Computed values

compound & symmetry & case & method & energy of substitution [eV] \\
\hline
HfMoO$_{4}$ & #141 & $\mathrm{Bi_{Mo}}$, substitution level 1/4 & PBEsol & 1.6 \\